When Zr2BS (P63/mmc, No. 194) is calculated with r²SCAN, the Zr 4d PDOS per atom integrated over occupied states is 2.9, the band center ε_4d − E_F of occupied Zr states is -2.76 eV, the B 2p PDOS per atom integrated over occupied states is 2.6, the band center ε_2p − E_F of occupied B states is -1.88 eV, the S 3p PDOS per atom integrated over occupied states is 4.6 and the band center ε_3p − E_F of occupied S states is -4.78 eV.
When C12H12CuN10O6 (P-1) is calculated with r2SCAN+rVV10, the heat of formation is -0.02 eV per atom.
We ran r²SCAN on LaRhSe3 (Pnma, No. 62) and found that its bulk modulus B_0 is 85 GPa.
We ran r²SCAN on Pd2InSe3 (P-3m1, No. 164) and found that its interband part of Im ε(ω) at a photon energy of 3 eV is 10 and its interband part of Im ε(ω) at a photon energy of 5 eV is 5.9.
When Nb12RuSn3 (Pmmm, No. 47) is calculated with r²SCAN, the N(E_F) is 0.78 per eV per atom.
When Ba5ZnI4 (I4/m) is calculated with HSE06, the computed energy band gap is 0.00 eV.
When Eu5O4(SeO3)2I3 (C2/m, No. 12) is calculated with r²SCAN, the minimum Se–O interatomic distance is 1.67 angstrom, the minimum Eu–O interatomic distance is 2.28 angstrom and the minimum Eu–I interatomic distance is 3.35 angstrom.
When Ta5AlP2 (I4/mcm) is calculated with r²SCAN, the cell volume per atom is 15.8 Å3/atom.
When Ni5Ga2Al (I4/mmm, No. 139) is calculated with r²SCAN, the heat of formation is -0.37 eV per atom.
We ran r²SCAN on Sc2Rh5ZnB2 (P4/mbm, No. 127) and found that its L* (CIELAB colour) is 76, its a* is -2, its CIELAB b* (+ yellow, − blue) is 4 and its CIELAB chroma C* is 4.
When SmMoO4 (C2/c, No. 15) is calculated with r2SCAN+U shifted to the HSE06 gap, the refractive index at 589 nm for light polarized almost perpendicular to the bc plane is 2.30, the n(589 nm) at 9° from the b axis is 2.32 and the index of refraction for c-polarized light (589 nm) is 2.45.
We ran r²SCAN on Ce5Y2O13 (R3m, No. 160) and found that its effective mass of electrons is 12.00 m₀.
When CaAc2TlN (P4/mmm) is calculated with r2SCAN+rVV10, the reflectance at 450 nm is 44 %, the reflectance at 550 nm is 44 %, the reflectance at 633 nm is 47 % and the reflectance at 650 nm is 47 %.
We ran r2SCAN+rVV10 on Y4GeSiTe2 (P2/m, No. 10) and found that its modulus of rigidity (G) is 43.1 GPa, its tensile modulus is 106 GPa, its negative ratio of transverse to axial strain is 0.23, its density is 5.40 g/cc, its incompressibility K is 65.9 GPa and its universal elastic anisotropy (A_U) is 0.73.
When BeFeGe2O6 (C2/c, No. 15) is calculated with r2SCAN+U, the heat of formation is -2.03 eV per atom.
We ran r²SCAN on K2Be2SnF8 (R-3m, No. 166) and found that its cell volume per atom is 13.1 Å3/atom.